{"compound": "Li7SiF3", "space_group": "P4/mmm", "method": "HSE06", "computed band gap [eV]": 0.0}
{"compound": "CaCO2(BF4)F", "space_group": "C2221", "method": "HSE06", "computed band gap [eV]": 7.1}
{"compound": "(HCl)(AsCl4)(Cl2)Cl", "space_group": "P-1", "system": "start: r²SCAN", "method": "GW (G0W0@r2SCAN)", "computed band gap [eV]": 3.5}
{"compound": "Rb2NaLuF6", "space_group": "Fm-3m", "method": "HSE06", "computed band gap [eV]": 8.7}